DFT results

* amorphous InGaZnO4 with a low mass density of 5.24 g cm⁻³, O atom (bonded to 1 In, 1 Ga and 1 Zn; 2.98 Å from the defect) at an O vacancy holding one H (charge -1; as H on metal; the missing O was bonded to 2 In, 1 Ga and 1 Zn; nearest metals Zn at 1.8 Å, Ga at 1.9 Å, In at 2.0 Å, In at 2.6 Å and In at 3.8 Å): r²SCAN (remark: such values missed their lab check; a learned potential made the glass; it may ionize in a larger cell; metals trap two of the electrons, and in HSE06 such forms are almost never as stable as charge +1) quadrupole coupling C_Q of ¹⁷O 4.78 MHz, field-gradient asymmetry η 0.75